First-principles data

When the reaction O-AlEt2* + H2O2 → O-AlEt(OOH)* + C2H6 (co-reactant's ligand exchange; following O-H* + AlEt3 → O-AlEt2* + C2H6; the grafted Al is bonded to one O and one OH of the surface) on hydroxylated α-cristobalite SiO$_{2}$(101) (single silanols, 4.9 OH/nm²) (simulation cell of area 1.63 nm²) is calculated with r²SCAN+rVV10, the highest occupied level of the slab (before the step, relative to vacuum) is -5.91 eV, the lowest unoccupied level of the slab (before the step, relative to vacuum) is -1.64 eV and the change in the cell's outward dipole (at the transition state, from the surface before the step) is 0.25 e Å.